Calculated properties

HISS gives threefold-coordinated Si atom bonded to two N and one O, close to the Si4O5N2/Si(001) interface (1.9 Å into the amorphous Si4O5N2 from interface 1, total charge 0, reaction: Si-H + NH3 → Si-NH2 + H2) (remark: one path at one site in one model; a route with other bond changes is lower; an end point may not be fully relaxed; more than one step, with one saddle converged; not checked against measurements) an energy of the transition state relative to the neutral passivated site alone and NH3 in the gas of 2.45 eV.
HSE06 gives a Si dangling bond (backed by three Si, a model of the Pb1 centre) near the interface of SiO2 on a Si(001) substrate (0.6 Å into the Si from interface 2, total charge 0, reaction: Si-H + NH3 → Si-NH2 + H2) (remark: one path at one site in one model; an end point may not be fully relaxed; more than one step, with one saddle converged; not checked against measurements) an energy of the transition state relative to the neutral passivated site alone and NH3 in the gas of 1.97 eV.